Computed values

At the MACE-MPA-0 (machine-learned potential) level, HfZr2NbO8 (space group Cmm2) shows a volume of 13 Å³ per atom. At the SevenNet-0 (machine-learned potential) level, Cs2PbCdCl6 (space group P4/mmm) shows a volume of 34 Å³ per atom.